Calculated properties

r²SCAN with HSE06 band edges run on B-Nb2O5, O self-interstitial (O_{i}), in the growth regime where the defect forms most readily (remark: further charges may be stable) finished: formation energy (EF = Eg/2) = 2.85 eV